Simulation summary

Nd2Pd3Sb4 (P4mm)
functional: r2SCAN+rVV10
ρ_calc: 8.69 g/cm^3
decomposition energy ΔEd (compound minus competing phases): 43 meV/atom
total density of states (TDOS) at EF: 0.48 per eV per atom

cadmium pyroniobate (Fd-3m)
functional: r²SCAN
ρ_calc: 6.19 g/cm^3
decomposition energy ΔEd (compound minus competing phases): 12 meV/atom
cohesive energy (E_coh): 5.50 eV/atom
measured: density = 6.28 g/cm³ (cubic, 298 K)